[r2SCAN] AlIn2BAs4 in Amm2, P = 1 GPa: distance from B to its farthest first-shell neighbor = 2.307 Å, (V − V_0)/V_0 = -1.363 %
[r2SCAN] Mn2AlB2 MAB phase in Cmmm: distance from B to its farthest first-shell neighbor = 1.741 Å